Calculated properties

Task: estimate the PET-OMat-S (machine-learned potential) result for In2Si5 (space group R-3m).
Answer: wavenumber of the lowest-lying optical phonon at the Brillouin zone centre (negative if imaginary) 31.86 cm⁻¹